First-principles data

Q: What does LAK on r²SCAN geometries give for an In atom (with a share of the trapped electrons; neighbours O at 2.10, 2.21, 2.34 and 2.41 Å; nearest metal In at 2.98 Å; 2.09 Å from the defect) at an O vacancy holding one H (charge -1; as H on metal; the missing O was bonded to 2 Ga and 1 Zn; nearest metals In at 2.0 Å, In at 2.1 Å, In at 2.4 Å, Ga at 2.8 Å and Ga at 3.5 Å) in amorphous InGaZnO4 (remark: such values missed their lab check, which had only other elements; a learned potential made the glass; it may ionize in a larger cell; metals trap two of the electrons, and in HSE06 such forms are almost never as stable as charge +1; the sign means little, as η is near 1)?
A: The ¹¹⁵In NMR quadrupolar coupling parameter C_Q is 396 MHz and the quadrupolar asymmetry is 0.98.

Task: estimate the transition-state theory on rev-vdW-DF2//r²SCAN+rVV10 result for the reaction [C4H10O3P]* + Ru(tmm)(CO)3 → [C4H10O3P]Ru(tmm)(CO)2* + CO (Ru(tmm)(CO)3 = tricarbonyl(trimethylenemethane)ruthenium) at a full inhibitor layer of butylphosphonic acid (bound by BuPO3H2 + OH* → PC4H10O3* + H2O; 3.4 per nm²) on amorphous SiO$_{2}$ film surface with an areal OH density of 4.1/nm² (cell footprint 1.45 nm², gas pressure set to 10 Pa) (remark: not checked against measurements; an unconfirmed saddle; one patch of a glass that a learned potential made; the slab has a lower form; with estimated vibrations).
Answer: log10 of the site-normalized net reaction rate in s⁻¹ at 150 °C, with competing channels neglected -18.1, log10 of the site-normalized net reaction rate in s⁻¹ at 250 °C, with competing channels neglected -15.0 and log10 of the site-normalized net reaction rate in s⁻¹ at 350 °C, with competing channels neglected -12.9

Task: estimate the r2SCAN meta-GGA result for Ta substituting for Hf in ferroelectric orthorhombic hafnium(IV) oxide (total magnetic moment 1 μB for q = 0 and 2 μB for q = -1) (remark: such barriers missed their lab check, and real ones can be far lower).
Answer: classical electron-capture energy barrier from the crossing of the configuration-coordinate curves, initial charge 0 0.00 eV and Marcus barrier for electron capture in charge state 0 0.00 eV

Task: estimate the RPBE ΔSCF on r²SCAN+rVV10 geometries result for a Mo atom (in F5Mo; bonded to 5 F, and to Ru of the surface) of the adsorbed product of the step MoF6 → MoF5* + F* on bare Ru(0001) (coverage 0.99 per nm²) (remark: its lab check passed, but had no case like this; its calibration, in a metal, may not carry over; the product may have lower forms; less sure for a transition metal in a compound).
Answer: Fermi-referenced Mo 3d5/2 XPS binding energy calibrated to a single measured peak 229.87 eV